First-principles data

PBEsol run on Al₅As₂P₂Sb(112̄0) [No. 160], thickness t = 4.0 Å finished: surface energy = 0.63 J/m^2
SevenNet-l3i5 (machine-learned potential) run on Ag₇Rh [No. 225], neutral Rh monovacancy, 32-atom cell, Ag-rich growth conditions finished: formation energy E_f = 1.02 eV
PET-OMat-S (machine-learned potential) run on BiGaGe₂ [No. 122] finished: bulk modulus B = 41 GPa
PBEsol run on Ag₂Al₄Ga(112̄0) [No. 166], thickness t = 4.5 Å finished: surface energy = 1.02 J/m^2
r2SCAN run on Ba₂Pb(001) [No. 62], thickness t = 21.2 Å finished: average nearest-neighbor distance = 3.538 Å, film thickness t from the outermost nuclear positions = 20.03 Å, shortest interatomic contact = 3.394 Å
LDA run on kieserite-type H₂MnO₅Se, neutral H monovacancy, pure-element reservoirs, 36-atom supercell (remark: not the ground state; doubtful: it includes the strain energy of another functional's geometry) finished: formation energy E_f = 1.32 eV
HSE06 run on Pb₆S₅Se [No. 164] finished: calculated largest spacing between adjacent energy levels near the Fermi level = 0.857 eV, calculated energy of the lowest unoccupied state relative to the highest occupied state = 0.857 eV
HSE06 run on AlAsGa₅N₅ [No. 156], Cd substituting for Ga (site 1 of 5), 1 out of 20 (remark: doubtful: it includes the strain energy of another functional's geometry) finished: substitution energy = 1.65 eV
PBEsol run on MgHf3Pd4 [P4/mmm], neutral Hf vacancy (site 1 of 3), 32-atom cell finished: density of electronic states g(E) within roughly 0.4 eV on either side of the Fermi level = 0.693 states/eV per atom
HSE06 run on Al₇As₂P₅ [No. 160], neutral As monovacancy (site 1 of 2), pure-element reservoirs, 56-atom supercell (remark: doubtful: it includes the strain energy of another functional's geometry) finished: formation energy E_f = 4.21 eV
r²SCAN+D3(BJ) run on TiS [P-6m2], Cl substituting for S, 1 in 27 finished: substitution energy = 1.43 eV
HSE03 run on In2GaP2As [Cm], (010) surface, 4.1 Å film finished: electron affinity χ = 3.42 eV
r2SCAN run on BaBi₃(111) [No. 221], thickness t = 8.8 Å finished: calculated band gap Eg = 0.00 eV
SOGGA run on CuLuSe₃Sr [No. 63], P substituting for Se (5-fold site), 1 out of 18 finished: calculated largest spacing between adjacent energy levels near the Fermi level = 0.886 eV, calculated energy of the lowest unoccupied state relative to the highest occupied state = 0.000 eV
HSE06 run on In₃Pt₂Y₂(110) [No. 12], thickness t = 11.9 Å finished: workfunction = 3.43 eV
HSE06 run on CoIr₇ [No. 225], Pd substituting for Co, 1 out of 4 finished: substitution energy = 1.54 eV
HSE06 run on In₃Pd₂(112̄0) [No. 164], thickness t = 6.8 Å finished: calculated band gap Eg = 0.00 eV
SCAN+rVV10 run on Ca2MgPd2 [Immm] finished: density of electronic states g(E) within roughly 0.2 eV on either side of the Fermi level = 0.402 states/eV per atom
LDA run on AgIIn₂Te₃ [No. 1], neutral In monovacancy (next to 4 Te), periodic cell with 28 atoms finished: calculated largest spacing between adjacent energy levels near the Fermi level = 0.498 eV, calculated energy of the lowest unoccupied state relative to the highest occupied state = 0.000 eV
r2SCAN run on SrRuIrSi2 [I-4m2] finished: cell length a = 4.182 Å, unit cell dimension c = 10.34 Å
r²SCAN+D3(BJ) run on Sc2O2ClBr, Te substituting for Br in a sheet, 1 in 4 finished: total magnetic moment per cell = 1 μ_B, largest atomic spin magnetic moment = 0.591 μ_B
MS0 run on Cu2ZrSTe2 [C2/m] finished: hole effective mass (harmonic mean over directions) = 0.324 m_0
r²SCAN+SOC run on Heusler InPd₂Sc(110), thickness t = 4.6 Å (remark: doubtful: it includes the strain energy of another functional's geometry) finished: surface energy = 1.20 J/m^2
r2SCAN run on AlAu₂MgZn [No. 156], neutral antisite Zn on the Mg sublattice, periodic cell with 30 atoms finished: density of electronic states g(E) within roughly 0.4 eV on either side of the Fermi level = 0.234 states/eV per atom
r2SCAN run on UOS [P4/nmm], Cl substituting for S, 1 in 8 (remark: doubtful: it includes the strain energy of another functional's geometry) finished: substitution energy = -0.19 eV
r²SCAN+D3(BJ) run on NbS₇TeW₃ [No. 156], N substituting for S (site 4 of 7), 1 out of 21 finished: cell length a = 3.240 Å, unit cell dimension c = 24.97 Å, average distance from the dopant site to its 3 nearest neighbors = 2.021 Å, change in average atomic volume = -1.037 %
PBEsol run on Co₃Ir₃MoW [No. 187], neutral Co monovacancy, pure-element reservoirs, 24-atom supercell finished: formation energy E_f = 2.18 eV
PBEsol run on Al₃NiTi₁₂ [No. 123], neutral Al monovacancy (site 2 of 2), periodic cell with 32 atoms finished: density of electronic states g(E) within roughly 0.4 eV on either side of the Fermi level = 1.295 states/eV per atom
HSE06 run on GaTeY₂(112̄0) [No. 166], thickness t = 10.1 Å finished: calculated band gap Eg = 0.00 eV
HSE06 run on O′3-type Co₂Na₃O₆Sb(010), thickness t = 4.5 Å (remark: doubtful: it includes the strain energy of another functional's geometry) finished: surface energy = 0.92 J/m^2
PBEsol run on Al₂Ga₃Y(112̄0) [No. 164], thickness t = 4.5 Å finished: surface energy = 1.04 J/m^2
G0W0+BSE run on Br₆CaLi₂Mg [No. 146] finished: refractive index at 589 nm including excitonic effects = 1.873